Simulation summary

formula & case & method & remark & result \\
\hline
TaIr$_3$/Ga$_2$AsP(001) interface & - & r²SCAN with HSE06 band edges & this method failed its lab check & φ$_{Bn}$ 0.69 eV; φ$_{Bp}$ 1.12 eV \\
Rh(111) on an α-silicon nitride-type Si$_3$N$_4$(0001) substrate & - & r²SCAN+rVV10 with HSE06 band edges & - & φ$_{Bn}$ 4.01 eV \\
P impurity on the Ge site at the Al(001)/Ge(001) interface & 1.55×10¹⁴ per cm² & HSE & an idealized interface; the same calculation in r2SCAN failed its lab check & n-type Schottky barrier height 0.37 eV; hole Schottky barrier height 0.38 eV \\
Y2C on 6H-SiC(0001) & - & r²SCAN with HSE06 band edges & this method failed its lab check & φ$_{Bn}$ -0.26 eV; φ$_{Bp}$ 3.16 eV \\
ScNi2 on Ge(110) & - & r²SCAN with HSE06 band edges & this method failed its lab check & φ$_{Bn}$ 0.57 eV; φ$_{Bp}$ 0.08 eV \\
hexagonal Mo$_2$GaC(0001) contact to monoclinic Bi$_2$In$_4$S$_9$(001) & - & r²SCAN+rVV10 with HSE06 band edges & this method failed a lab check: a barrier's change between two metals on one substrate & φ$_{Bn}$ -0.05 eV; φ$_{Bp}$ 2.35 eV \\
Si channel with a B$_{0.9}$Al$_{0.1}$O$_{1.5}$ dielectric & - & r²SCAN with hybrid band edges & a learned potential made the glass; this method failed its lab check & conduction-edge offset (B$_{0.9}$Al$_{0.1}$O$_{1.5}$ relative to Si) 2.492 eV; valence-edge offset (hole barrier) 6.423 eV \\
monoclinic Co$_2$Al$_9$(011) contact to zircon-type CaCrO$_4$(110) & - & r²SCAN+rVV10 with HSE06 band edges & this method failed a lab check: a barrier's change between two metals on one substrate & φ$_{Bn}$ 0.27 eV; φ$_{Bp}$ 3.28 eV \\
ScCo/Si(110) interface & - & r²SCAN with HSE06 band edges & this method failed its lab check & φ$_{Bn}$ 0.32 eV; φ$_{Bp}$ 0.80 eV \\
monoclinic TaSb$_2$(001) contact to cubic Y$_2$Ti$_2$O$_7$(110) & - & r²SCAN+rVV10 with HSE06 band edges & this method failed a lab check: a barrier's change between two metals on one substrate & φ$_{Bn}$ 0.51 eV; φ$_{Bp}$ 3.99 eV \\
HfSi/Si(111) interface, with Li segregation & - & r²SCAN with HSE06 band edges & this method failed its lab check & φ$_{Bn}$ 0.07 eV; φ$_{Bp}$ 1.05 eV \\
S in place of Ge at the interface of NiGe(010) on Ge(001) & 1.55×10¹⁴ per cm² & r²SCAN & the Fermi level reaches a band edge; an idealized interface; this method failed its lab check & n-type Schottky barrier height 0.36 eV; hole Schottky barrier height 0.00 eV \\